Crystal	System	Theory	Remark	Result
aqueous cleavage of the Si-O bond of Si(OH)-O at a corner of the cube Si8O12, whose other corners bear H (a cluster model of SiO2) by acid hydrolysis with H3O⁺	with 3 extra explicit water molecules and 1 M etchant, via an associative route	LC-ωPBE-D3(BJ)/SMD//B3LYP-D4	this method missed its lab check; the change with temperature is unreliable; probably too high, as the hydronium must stay beside the bond	decadic logarithm of the Eyring–Polanyi rate per bond in s⁻¹ at 80 °C with etchant at 1 mol dm⁻³ -3.2; decadic logarithm of the Eyring–Polanyi rate per bond in s⁻¹ at 160 °C with etchant at 1 mol dm⁻³ -1.9
the aqueous cleavage of the Si-O bond of Si(OSiH3)2F-OSiH3 (a cluster model of SiO2) by NH2OH (by its O)	3 further explicit waters, etchant at 1 mol/L, associative path	LC-ωPBE-D3(BJ)/SMD//B3LYP-D4	this method missed its lab check; the change with temperature is unreliable	decadic logarithm of the Eyring–Polanyi rate per bond in s⁻¹ at 80 °C with etchant at 1 mol dm⁻³ -0.1
OH⁻-mediated Si–Si scission of SiH₃-SiH₃ (a cluster representing silicon) in aqueous medium	with 4 extra explicit water molecules and 1 M etchant, via an associative route	r2SCAN-D4/SMD//B3LYP-D4	this method missed its lab check; the change with temperature is unreliable	decadic logarithm of the Eyring–Polanyi rate per bond in s⁻¹ at 80 °C with etchant at 1 mol dm⁻³ 4.1
wet-etch step in which aqueous H₂O₂ breaks the Y-O bond of the Y₂O₃ cluster model Y(OH)₂(H₂O)-OY(OH)₂(H₂O) while keeping its own O-O bond	3 extra explicit H2O, [etchant] = 1 M, incoming ligand coordinates to the metal first	PBE0-D3(BJ)/SMD//B3LYP-D4	this method missed its lab check; the change with temperature is unreliable; the metal has fewer neighbors than in many solids, so may react far more easily than its film; the metal may hold too few waters; ωB97M-V's barriers on metals are below measured ones; forms with a further bridge, which can be much lower, were left out	decadic logarithm of the Eyring–Polanyi rate per bond in s⁻¹ at 80 °C with etchant at 1 mol dm⁻³ 6.6
[B(OH)₃-OSiH₃]⁻ B-O bond cleaved by HF in water (cluster model of borosilicate glass)	with 3 extra water molecules treated explicitly, 1 mol L⁻¹ etchant, via a dissociative pathway	ωB97M-V/C-PCM//B3LYP-D4	this method missed its lab check; the change with temperature is unreliable	decadic logarithm of the Eyring–Polanyi rate per bond in s⁻¹ at 80 °C with etchant at 1 mol dm⁻³ 7.2
the aqueous oxidation of the Si-H bond of Si(SiH3)F2-H (a cluster model of silicon) by H2O2 with HF	3 further explicit waters, etchant at 1 mol/L, its parts already together, multistep oxidation	ωB97M-V/C-PCM//B3LYP-D4	this method missed its lab check; the change with temperature is unreliable	log10(k_Eyring/s⁻¹) per bond at 80 °C with 1 mol/L pre-associated etchant -2.2
aqueous cleavage of the Ge-O bond of Ge(GeH3)2(OH)-OGeH3 (a cluster model of germanium's native oxide) by HF with H3O⁺	3 more waters included explicitly, 1 mol dm⁻³ etchant with its components already associated, proceeds directly with no adduct	LC-ωPBE-D3(BJ)/SMD//B3LYP-D4	this method missed its lab check; the change with temperature is unreliable; a lower path may exist	log10(k_Eyring/s⁻¹) per bond at 80 °C with 1 mol/L pre-associated etchant 8.5
neutral aqueous hydrolysis of SiH(SiH₃)F-H (a molecular model of silicon) at the Si–H bond	in neat water with 3 additional explicit waters, associative route	PBE0-D3(BJ)/SMD//B3LYP-D4	this method missed its lab check; the change with temperature is unreliable	base-10 logarithm of the per-bond Eyring rate (s⁻¹) in neat water at 80 °C 2.7; base-10 logarithm of the per-bond Eyring rate (s⁻¹) in neat water at 160 °C 3.2
reaction Si(OSiH₃)₂(OH)-OH + HF + HCl (aq, Si-O cleavage, SiO₂ cluster model)	1 M pre-complexed etchant, +3 explicit H2O, associative route	PBE0-D3(BJ)/SMD//B3LYP-D4	this method missed its lab check; the change with temperature is unreliable	log10(k_Eyring/s⁻¹) per bond at 80 °C with 1 mol/L pre-associated etchant 1.8
H₃O⁺-mediated hydrolytic cleavage of the Si–Si bond in the silicon model cluster SiH₂(OH)-SiH₃ in aqueous acid	3 additional explicit water molecules, 1 M etchant, direct pathway without adduct formation	DLPNO-CCSD(T)/CBS//B3LYP-D4 plus ωB97M-V/SMD solvation	this method missed its lab check; the change with temperature is unreliable; probably too high, as the hydronium must stay beside the bond	decadic logarithm of the Eyring–Polanyi rate per bond in s⁻¹ at 80 °C with etchant at 1 mol dm⁻³ -12.9; decadic logarithm of the Eyring–Polanyi rate per bond in s⁻¹ at 160 °C with etchant at 1 mol dm⁻³ -10.0
Si-N cleavage reaction in silicon nitride wet etching by aqueous H₂F₃⁻ (model cluster Si(NH₂)(OH)₂-N(SiH₃)₂)	with 3 extra explicit water molecules and 1 M etchant, via an associative route	r2SCAN-D4/SMD//B3LYP-D4	this method missed its lab check; the change with temperature is unreliable; probably overstates the barrier, as another protonated group would leave first; ωB97M-V's Si-N barriers are far below those from measured etch rates	decadic logarithm of the Eyring–Polanyi rate per bond in s⁻¹ at 80 °C with etchant at 1 mol dm⁻³ 8.6
Hf(OH)₃-OHf(OH)₃ + HF₂⁻ + NH₄⁺ reaction (aqueous, Hf-O cleavage, HfO₂ cluster model)	3 extra explicit H2O, [preassociated etchant] = 1 M, via initial coordination of the entering group to the metal	LC-ωPBE-D3(BJ)/SMD//B3LYP-D4	this method missed its lab check; the change with temperature is unreliable; the metal has fewer neighbors than in many solids, so may react far more easily than its film; the metal may hold too few waters; ωB97M-V's barriers on metals are below measured ones; forms with a further bridge, which can be much lower, were left out	log10(k_Eyring/s⁻¹) per bond at 80 °C with 1 mol/L pre-associated etchant 4.9